* HfSi3C4 (R3m, rhombohedral): DFT-r2SCAN lowest optical phonon at the zone centre (negative if imaginary) 60.21 cm⁻¹
* RbKLiTiOF5 (Imm2, orthorhombic): SevenNet-l3i5 (machine-learned potential) lowest optical phonon at the zone centre (negative if imaginary) 86.64 cm⁻¹